First-principles data

Calculations on Fm-3m Li2Te(111) on P-3m1 Ge2Sb2Te5(0001) with r2SCAN+rVV10 with HSE06 band edges yield a valence band lineup (Li$_2$Te measured from Ge$_2$Sb$_2$Te$_5$) of -0.43 eV and a conduction band lineup (Li$_2$Te measured from Ge$_2$Sb$_2$Te$_5$) of 2.15 eV.
Calculations on 1L tin monosulfide contacted by ruthenium(10$\bar{1}$0) with r2SCAN+rVV10 yield an ideal work of separation (unrelaxed) of 2.809 J m⁻², an interfacial separation d$_{int}$ of 1.614 Å, a work function Φ of the contact of 4.894 eV and a vacuum level shift on adding the 2D layer of -1.199 eV.
Calculations on RuAl(110) on BN(0001) (layered boron nitride structure) with r2SCAN+rVV10 with HSE06 band edges yield an electron barrier height of 3.02 eV.
With r2SCAN with hybrid band edges, we obtain for boron oxide on top of gallium nitride (remark: a learned potential made the glass) a valence band lineup (GaN measured from B$_2$O$_3$) of 2.54 eV.
Calculations on Co on InP(001) with r2SCAN with HSE06 band edges (remark: this method failed a lab check: a barrier's change between two contacts on one III–V crystal; this method failed a lab check: a barrier's change between two nitrides or other such compounds on Si or Ge) yield an electron barrier height of 0.42 eV and a hole barrier height of 0.92 eV. In the lab, Co on InP shows a Schottky barrier for electrons of 0.46 eV ((100) face, 300 K, n-type, chemically etched surface, I-V) and a Schottky barrier for holes of 0.87 eV ((100) face, 300 K, p-type, chemically etched surface, C-V).
With r2SCAN with HSE06 band edges, we obtain for bismuth deposited on gallium arsenide (110) (remark: this method failed a lab check: a barrier's change between two contacts on one III–V crystal; this method failed a lab check: a barrier's change between two nitrides or other such compounds on Si or Ge) an electron barrier height of 0.74 eV and a hole barrier height of 0.49 eV. As measured, Bi on GaAs has a Schottky barrier for electrons of 0.9 eV (300 K, n-type; average where reported values spread) and a Schottky barrier for holes of 0.61 eV (p-type, I-V).
Calculations on a ZrSi2-type hafnium digermanide (010)/tetragonal InGaSb$_2$(100) [zincblende (110)] junction with r2SCAN+rVV10 (remark: this method failed a lab check: work of separation) yield a work of separation of 1.35 J m⁻².
With r2SCAN+rVV10 with HSE06 band edges, we obtain for gold(001) on a barium tungstate (001) (scheelite structure) substrate an electron barrier height of 2.76 eV.
Calculations on a rock-salt holmium monosulfide (100)/monoclinic lanthanum tantalate (100) junction with r2SCAN+rVV10 (remark: this method failed a lab check: work of separation) yield a work of separation of 1.56 J m⁻².
Calculations on Fd-3m Si(110) on I41/amd SrCu2O2(100) with r2SCAN+rVV10 with HSE06 band edges yield a valence band lineup (Si measured from SrCu$_2$O$_2$) of 1.02 eV and a conduction band lineup (Si measured from SrCu$_2$O$_2$) of -0.96 eV.
With r2SCAN+rVV10, we obtain for a hafnium oxide (010) [Pbca]/cubic hafnium nitride (100) junction (remark: an idealized interface; this method failed its lab check) an inverse interfacial capacitance density in the optical limit of 0.9 m²/F and an additional equivalent oxide thickness (EOT) with clamped ions of 0.3 Å.
With a dielectric-dependent hybrid + spin-orbit coupling, we obtain for β-AlGaO$_3$/β-(Al$_x$Ga$_{1-x}$)$_2$O$_3$ (x = 0.375) (substrate: β-Ga$_2$O$_3$(010)) (remark: this method failed a lab check: barrier for holes) a valence band lineup (β-AlGaO$_3$ measured from β-Al$_{0.75}$Ga$_{1.25}$O$_3$) of -0.017 eV.
Calculations on PtTeS on PtSeTe with HSE06 with r2SCAN's spin-orbit shift (remark: unreliable, as it has next to no gap) yield a calculated band gap of PtSeTe of 1.131 eV and a calculated band gap of PtTeS of 1.230 eV.
With DFT (r2SCAN), we obtain for LaOs$_2$ deposited on c-BN(110) an interfacial energy γ of 2.94 J m⁻².
With r2SCAN with HSE06 band edges, we obtain for Tl$_3$W on an alumina substrate (remark: a learned potential made the glass; doubtful) a hole barrier height of 4.347 eV.
Calculations on a hexagonal tungsten diboride (0001)/orthorhombic zirconium monosilicide (111) junction with r2SCAN+rVV10 yield a work of separation of 4.20 J m⁻², a shortest nearest-neighbour distance across the interface of 2.47 Å and a Φ(WB$_2$) − Φ(ZrSi) of 0.72 eV.
With r2SCAN with hybrid band edges, we obtain for La$_{0.7}$Be$_{0.3}$O$_{0.82}$N$_{0.35}$ on top of gallium antimonide (remark: a learned potential made the glass; this method failed its lab check) a conduction band lineup (La$_{0.7}$Be$_{0.3}$O$_{0.82}$N$_{0.35}$ measured from GaSb) of 1.613 eV and a valence band lineup (GaSb measured from La$_{0.7}$Be$_{0.3}$O$_{0.82}$N$_{0.35}$) of 1.289 eV.
Calculations on gold(001) on an yttrium orthoaluminate (001) (orthorhombic perovskite structure) substrate with r2SCAN+rVV10 with HSE06 band edges yield an electron barrier height of 3.96 eV.
Calculations on bismuth(0001) on a B-terminated tantalum diboride (0001) (aluminium diboride structure) substrate with r2SCAN+rVV10 yield a work of separation of 0.93 J m⁻², a work of adhesion (capped at twice the metal surface energy) of 0.62 J m⁻², a contact angle θ of 0 deg and an equilibrium interface separation d$_{eq}$ of 2.53 Å.
Calculations on an orthorhombic distrontium germanide (100)/ε-ZnO$_2$H$_2$(101) junction with r2SCAN+rVV10 yield a work of separation of 1.31 J m⁻², a shortest nearest-neighbour distance across the interface of 2.21 Å and an interfacial dipole shift of -0.94 eV.
Calculations on a hexagonal Zr$_3$Al$_3$C$_5$(0001)/tetragonal Nb$_4$N$_5$(100) junction with r2SCAN+rVV10 yield a work of separation of 2.14 J m⁻², a shortest nearest-neighbour distance across the interface of 1.81 Å and a Φ(Zr$_3$Al$_3$C$_5$) − Φ(Nb$_4$N$_5$) of -1.71 eV.
Calculations on a rutile ruthenium dioxide (100)/tetragonal MgAs$_4$(100) Schottky contact with r2SCAN+rVV10 with HSE06 band edges (remark: this method failed a lab check: a barrier's change between two metals on one substrate) yield an electron barrier height of 1.09 eV and a hole barrier height of 0.31 eV.
With r2SCAN+rVV10, we obtain for a cubic LaPd$_3$(100)/rhombohedral silver indium oxide (01$\bar{1}$2) junction a shortest nearest-neighbour distance across the interface of 2.15 Å and an interfacial dipole shift of -1.19 eV.
With r2SCAN+rVV10 with HSE06 band edges, we obtain for a fcc gold(111)/hexagonal magnesium telluride (10$\bar{1}$0) Schottky contact (remark: this method failed a lab check: a barrier's change between two metals on one substrate) an electron barrier height of 1.72 eV and a hole barrier height of 1.39 eV.
With DFT (r2SCAN), we obtain for Ca$_3$Ru on a hafnium oxide substrate (remark: a learned potential made the glass; this method failed a lab check: effective work function on HfO₂) an effective work function of the metal on the dielectric of 3.289 eV.
Calculations on P63/mmc Ti2InN(0001) on P-421m BaTe3(100) with r2SCAN+rVV10 yield a shortest nearest-neighbour distance across the interface of 2.60 Å and an interfacial dipole shift of -0.56 eV.
With DFT (r2SCAN), we obtain for NbZr on a silica substrate (remark: a learned potential made the glass) an effective work function of the metal on the dielectric of 3.801 eV, a workfunction of the detached gate metal of 3.409 eV and a work of separation W$_{sep}$ without relaxation of 2.927 J m⁻².
Calculations on I-42d CuInS2(103) on I-42d CuGaSe2(103), fit 3 with r2SCAN+rVV10 (remark: not checked against measurements) yield a valence band lineup (CuInS$_2$ measured from CuGaSe$_2$) of -0.13 eV and a conduction band lineup (CuInS$_2$ measured from CuGaSe$_2$) of -0.35 eV.
With r2SCAN with HSE06 band edges, we obtain for AuZn deposited on c-BN(110) (remark: this method failed its lab check) an electron barrier height of 2.34 eV and a hole barrier height of 3.44 eV.
Calculations on F-43m AlAs(110) on P-4m2 Ga2AsP(112) [zincblende (110)], fit 2 with hybrid DFT (HSE06) (remark: not checked against measurements) yield a valence band lineup (AlAs measured from Ga$_2$AsP) of -0.29 eV and a conduction band lineup (AlAs measured from Ga$_2$AsP) of -0.07 eV.
With r2SCAN+rVV10, we obtain for strontium(001) on a TaN-terminated tantalum nitride (0001) (ε-TaN structure) substrate an equilibrium interface separation d$_{eq}$ of 1.89 Å.
Calculations on In$_x$Ga$_{1-x}$P (x = 0.875)/InAs$_{1-x}$P$_x$ (x = 0.125) (substrate: In$_{0.6875}$Al$_{0.3125}$As(001)) with HSE06 + spin-orbit coupling yield a conduction band lineup (InAs$_{0.875}$P$_{0.125}$ measured from In$_{0.875}$Ga$_{0.125}$P) of -0.417 eV, a valence band lineup (In$_{0.875}$Ga$_{0.125}$P measured from InAs$_{0.875}$P$_{0.125}$) of -0.351 eV, a calculated band gap of In$_{0.875}$Ga$_{0.125}$P of 1.203 eV and a calculated band gap of InAs$_{0.875}$P$_{0.125}$ of 0.436 eV.